Computed values

When MgIn2S4 (magnesium indium sulfide) (P63mc, No. 186) (+1% uniaxial strain along [1-100]) is calculated with r2SCAN+D4, the computed band-gap energy is 0.95 eV.

When ZnHg4Se2Te3 (I-4m2) is calculated with Stillinger-Weber (force field), the lowest zone-center optical phonon frequency (negative if imaginary) is 30.86 cm^-1.

We ran TM on Co2NbRu4W (Pmm2, No. 25) and found that its density of electronic states g(E) within roughly 0.2 eV on either side of the Fermi level is 0.917 states/eV per atom.

When 2H-cuprous aluminate is calculated with DFT (r2SCAN), the median energy of optical transitions is 4.946 eV.

When HgMgP4Pb2 (I-4, No. 82) is calculated with HSEsol, the computed E_g (direct) is 0.191 eV.

We ran PET-OMat-S (machine-learned potential) on Co4CuPt (P-6, No. 174) and found that its atomic volume is 11.9 Å³/atom.

We ran rev-vdW-DF2 on Sn3Te4 (R-3m, No. 166) and found that its atomic volume is 32.2 Å³/atom.

When F6IrNO2 (Cmmm, No. 65) is calculated with HSE06+D3, the largest local magnetic moment (spin contribution) is 1.390 μ_B.